compound  system  theory  remark  result
the reaction TaCl2* → TaCl* + Cl* on Si-terminated TaSi2(10-12)  -  RPBE//rev-vdW-DF2  this method puts whole depositions too far uphill  ΔE of reaction with adsorbates at infinite separation -0.16 eV
clean Ru(0001) surface  reaction Hf(NMe2)4 → C8H23HfN4* + H* (by C-H scission; Hf(NMe2)4 = tetrakis(dimethylamido)hafnium) at a full inhibitor layer of acetic acid (bound by AcOH → C2H3O2* + ½ H2; 7.6 per nm²), less one molecule per cell,, supercell area of 1.57 nm²  optB88-vdW//r²SCAN+rVV10  not checked against measurements; a product has no bond to the surface, and might desorb  energy of the adsorbed products relative to the separated reactants 0.09 eV
Si(100)-(2×1), with one H on each dimer atom  reaction Si-H* + MoCp2H2 → Si-MoH(C5H5)2* + H2 (MoCp2H2 = bis(cyclopentadienyl)dihydridomolybdenum), 1.18 nm² cell  optB88-vdW//r²SCAN+rVV10  not checked against measurements  energy of the adsorbed products relative to the separated reactants -0.95 eV; overall reaction energy, separated reactants to separated products -0.86 eV; byproduct desorption energy, E_des 0.08 eV
amorphous Si3N4 with 4.3 NH2 and 4.3 NH per nm²  reaction [C5H7O2]* + RuCpEt(CO)2 → [C5H7O2]Ru(C5H5)Et(CO)* + CO (RuCpEt(CO)2 = dicarbonyl(cyclopentadienyl)(ethyl)ruthenium) at a full inhibitor layer of acetylacetone (enol) (bound by Hacac + NH2* → C5H7O2* + NH3; 3.4 per nm²), less one molecule per cell,, 1.16 nm² cell  ωB97M-V//r²SCAN+rVV10  not checked against measurements; its edge-sharing tetrahedra may be unusually reactive; one patch of a glass that a learned potential made; the separated products may be too high; the slab has a lower form  overall reaction energy, separated reactants to separated products 0.80 eV
decomposition of chemisorbed or physisorbed CHNH to surface-bound HCN and H on Al/Ni-terminated NiAl(110)  -  optB88-vdW//rev-vdW-DF2  not checked against measurements  ΔE of reaction with adsorbates at infinite separation 0.22 eV
clean MgO(100)  etch step *OH + *OH → *O + H2O(g) (H2O forming from OH and a neighbouring OH; once the site has reacted with 2 HBr), in-plane cell area of 1.41 nm²  r²SCAN+rVV10  not checked against measurements; may include halogens' moves to other cations; other bonds change too; the initial surface may have a lower form  reaction energy (to the separated products, at the best site found) 1.90 eV
the reaction Al(CH3CH(CH2)CH3)* → Al* + CH3CH(CH2)CH3* on Al-terminated Al3Ta(110)  -  r²SCAN+rVV10//rev-vdW-DF2  this method puts whole depositions too far uphill  ΔE of reaction with adsorbates at infinite separation 0.07 eV
SiCl3OC(CH3)(CHC(CH3)(O))* → SiCl2OC(CH3)(CHC(CH3)(O))* + Cl* on the Si-terminated (011) surface of MnP-type RhSi (b < a < c)  -  rev-vdW-DF2  not checked against measurements; a lower, chelated state may have been missed  ΔE of reaction with adsorbates at infinite separation -1.36 eV
H2* → 2 H* on Hf/N-terminated HfN(100)  -  optB88-vdW//rev-vdW-DF2  not checked against measurements; the program warned about an electronic state  ΔE of reaction with adsorbates at infinite separation -0.73 eV
elementary step IrCl3* + * → IrCl2* + Cl* on Ir(111)  -  optB88-vdW//rev-vdW-DF2  this method puts whole depositions too far uphill; a bond is so stretched that an adsorbate may be little more than its pieces  ΔE of reaction with adsorbates at infinite separation -0.25 eV
amorphous SiO2 with 4.1 OH per nm², carrying the product of Ru(chd)(CO)3 → Ru(chd)(CO)2* + CO  reaction Ru(chd)(CO)2* + H2 → Ru(chd)(CO)2(H2) (which leaves the surface), supercell area of 1.45 nm²  rev-vdW-DF2//r²SCAN+rVV10  not checked against measurements; one patch of a glass that a learned potential made; the precursor's own reaction is doubtful; the slab has a lower form  energy of the adsorbed products relative to the separated reactants -0.31 eV; overall reaction energy, separated reactants to separated products 0.26 eV; byproduct desorption energy, E_des 0.57 eV
reaction CN* → C* + N* on N-terminated ε-TaN(10-11)  -  r²SCAN+rVV10//rev-vdW-DF2  not checked against measurements  ΔE of reaction with adsorbates at infinite separation 0.19 eV